monoclinic Ca₂ErTaO₆ (Pc) was studied in hybrid DFT (HSE06) (remark: 4f levels left out), where its calculated energy gap equals 6.15 eV. Within DFT (PBEsol), monoclinic Ti₄VN₅ (C2/m) is found to have a bulk elastic modulus of 305 GPa. triclinic SnV₉O₂₅ (P1̄) was studied in r2SCAN+U, where its elastic shear modulus equals 36 GPa and its elastic modulus equals 83 GPa. trigonal Nb₃Si₂Se₆F₆(0001) surface (P321) was studied in r2SCAN+rVV10, where its work function equals 5.08 eV. Within DFT (r2SCAN), a neutral O vacancy in KSr7Ir4Ta4O24 (P-4) (O-rich) is found to have an E_f of 4.29 eV. Within DFT (r2SCAN), tetragonal Ba₂TaNbO₅N (P4/nmm) is found to have a γ (most stable face and termination) of 0.64 J m-2 and a Φ (lowest-energy face, lowest-energy termination) of 0.99 eV. Hg13Te2 (P-3m1) was studied in r2SCAN+rVV10, where its bulk elastic modulus equals 23 GPa. orthorhombic Ti₂Os₃Si (Cmmm) was studied in DFT (PBEsol), where its bulk elastic modulus equals 284 GPa. Within DFT (r2SCAN), KBa2CrTa2O9 (P-3m1) is found to have a volume of 13.0 Å3/atom. triclinic Ba₇Ca₈Pd(O₂)₁₆ (P1) (no spin) was studied in PBE0, where its formation energy per atom equals -1.77 eV/atom. orthorhombic HgZn₃Si₄As₈(110) surface (P222₁) was studied in DFT (r2SCAN), where its surface formation energy equals 0.70 J m-2. trigonal Gd₂UO₆ (P3̄m1) was studied in hybrid DFT (HSE06), where its calculated energy gap equals 3.55 eV. orthorhombic Nb₄O₅(010) surface (Cmmm) (slab: large) was studied in BEEF-vdW, on RPBE's structures, where its BEEF-vdW hydrogen adsorption energy E_ads equals 0.15 eV. Within r2SCAN+D4, La6(NH2)2As5 (P21/c) is found to have a calculated energy gap of 0.00 eV. Within DFT (r2SCAN), triclinic Li₂Ca₆YMg₂Co₄MnSi₈O₃₂ (P1) is found to have a density ρ of 3.54 g/cm3 and an energy of cohesion of 5.94 eV/atom. Within DFT (r2SCAN), orthorhombic DyCoSn (Pnma) is found to have a density ρ of 9.03 g/cm3, an energy above the lowest-energy combination of other phases of 51 meV atom⁻¹ and a N(E_F) of 0.51 per eV per atom.